Computed values

Sn5Te6 (C2/m, no. 12)
functional: r2SCAN+D3(BJ)-ATM
density of states within about 0.4 eV of the Fermi energy: 0.458 states/eV per atom

SnCdS2 (P4/mmm, no. 123), Ga substituting for Sn, site fraction 1/8
functional: MN15-L
density of states within about 0.4 eV of the Fermi energy: 0.157 states/eV per atom

NbZrSi2As2 (P4mm, no. 99), Ti substituting for Zr, site fraction 1/4
functional: PBEsol
density of states within about 0.4 eV of the Fermi energy: 0.282 states/eV per atom

AgCu4Sn (F-43m), In substituting for Sn, 1 in 4
functional: PBEsol
density of states within about 0.4 eV of the Fermi energy: 0.369 states/eV per atom

Sn5Cu2AgAu4 (P3m1, no. 156), neutral missing Au atom (site 4 of 4), cell size N_atoms = 36
functional: r2SCAN
density of states within about 0.4 eV of the Fermi energy: 0.369 states/eV per atom

Ga4InPSb4 (R3m, no. 160), neutral In-on-Sb antisite defect (site 2 of 4), cell size N_atoms = 30
functional: HISS
density of states within about 0.4 eV of the Fermi energy: 0.178 states/eV per atom

Sn2Ru (I4/mcm, no. 140), W substituting for Sn, doped with 6.25% tungsten
functional: r2SCAN+rVV10
density of states within about 0.4 eV of the Fermi energy: 0.542 states/eV per atom

CSi3 (Pmmn, no. 59)
functional: r2SCAN
density of states within about 0.4 eV of the Fermi energy: 0.069 states/eV per atom

BaSrPt2Ga2 (P-3m1), K substituting for Ba, 1 in 4
functional: SOGGA
density of states within about 0.4 eV of the Fermi energy: 0.592 states/eV per atom

ZrHfCS (P-3m1, no. 164), neutral native C interstitial, cell size N_atoms = 32
functional: r2SCAN+D3(BJ)+SOC
density of states within about 0.4 eV of the Fermi energy: 0.236 states/eV per atom

CoFe5Mn2 (P3m1, no. 156), Zn substituting for Mn (next to 6 Fe and 6 Mn), doped with 12.5% zinc
functional: r2SCAN
density of states within about 0.4 eV of the Fermi energy: 0.882 states/eV per atom
electron spin polarization in an energy window around E_F: -67.49 %
total spin magnetic moment of the cell: 88.43 μ_B
maximum atom-resolved spin moment: 3.597 μ_B

Y3MgO (R-3m, no. 166)
functional: OFR2
density of states within about 0.4 eV of the Fermi energy: 0.700 states/eV per atom

V3S4 (P63/m), Te substituting for S (4-fold site), 1 in 16
functional: r2SCAN+D3(BJ)-ATM
density of states within about 0.4 eV of the Fermi energy: 0.522 states/eV per atom

B2 InRh, Ta substituting for Rh, site fraction 1/16
functional: LDA
density of states within about 0.4 eV of the Fermi energy: 0.545 states/eV per atom

MoTiSe4 (Cm, no. 8), neutral Se-on-Mo antisite defect, cell size N_atoms = 36
functional: vdW-DF-cx
density of states within about 0.4 eV of the Fermi energy: 0.489 states/eV per atom

NiCoRh8 (P2/m, no. 10)
functional: OFR2
density of states within about 0.4 eV of the Fermi energy: 1.331 states/eV per atom
electron spin polarization in an energy window around E_F: -7.18 %
maximum atom-resolved spin moment: 1.831 μ_B

Mo5V3N8 (P-3m1, no. 164), B substituting for N (next to 3 Mo and 3 V), site fraction 1/16
functional: PBEsol
density of states within about 0.4 eV of the Fermi energy: 0.451 states/eV per atom

Cu2GeS3 (Imm2, no. 44), Te substituting for S (next to 2 Cu and 2 Ge), site fraction 1/15
functional: PBEsol
density of states within about 0.4 eV of the Fermi energy: 0.130 states/eV per atom

Nb2Zr3Ge3 (P63/mcm, no. 193)
functional: rev-vdW-DF2
density of states within about 0.4 eV of the Fermi energy: 0.598 states/eV per atom

Sn4Cu3Ag9 (Pm, no. 6), Ge substituting for Sn (site 4 of 4), site fraction 1/8
functional: HSE06
density of states within about 0.4 eV of the Fermi energy: 0.246 states/eV per atom

Ag2RhSr5 (P-1, no. 2)
functional: r2SCAN+SOC
density of states within about 0.4 eV of the Fermi energy: 0.599 states/eV per atom

SrAg2GaGe (I4mm), neutral Ge interstitial, 25-atom cell
functional: BEEF-vdW
density of states within about 0.4 eV of the Fermi energy: 0.339 states/eV per atom

Hf2AlN (R-3m)
functional: r2SCAN+SOC
density of states within about 0.4 eV of the Fermi energy: 0.332 states/eV per atom

MoTiC2 (R-3m, no. 166), vanadium substituting for Mo, site fraction 1/7
functional: r2SCAN
density of states within about 0.4 eV of the Fermi energy: 0.342 states/eV per atom